First-principles data

Calculations on Ti6IrPt5 in C2/m with r2SCAN yield a mean Bader charge (Ti) of 1.43 e, a mean Bader charge (Ir) of -1.48 e and a mean Bader charge (Pt) of -1.42 e.
Calculations on tetragonal TiRhPtSn in I4̄m2, No. 119 with r2SCAN yield a unscreened plasma energy of free electrons of 2.88 eV, a least unscreened plasma energy over polarisations of 2.71 eV, a lowest plasmon of 13.47 eV, a sunlight absorbed by an opaque piece of 47 %, a daylight through a 10 nm film of 18 % and a width of hyperbolic range of 0.00 eV.
With HSE06, we obtain for monoclinic La₅O₄F₇ in C2, No. 5 a calculated least direct gap of 6.47 eV and a calculated band gap with spin-orbit coupling of 6.45 eV.
With r2SCAN shifted to the HSE06 gap, we obtain for AgPO3 in P21/c a refractive index at 589 nm (along b) of 1.74, a refractive index at 589 nm (at 35° from c) of 1.75 and a refractive index at 589 nm (at 15° from a) of 1.80.
With r2SCAN, we obtain for monoclinic SrPd₃Ag₉ in C2/m, No. 12 an interband ε2 (3 eV) of 7.7 and an interband ε2 (5 eV) of 3.7.
Calculations on CaNi5Ga2 in Immm with r2SCAN yield a width of hyperbolic range of 0.00 eV and a mean interband ε2 from 800 to 2500 nm of 43.
Calculations on monoclinic Sc₆CSe₂ in P2₁/c, No. 14 with r2SCAN yield a mean Bader basin volume (Sc) of 16.7 Å³, a mean Bader basin volume (C) of 18.6 Å³ and a mean Bader basin volume (Se) of 29.1 Å³.
Calculations on monoclinic Na₃Nd₂DySe₆ in C2/m, No. 12 with HSE06 (remark: 4f levels left out) yield a calculated band gap of 2.55 eV.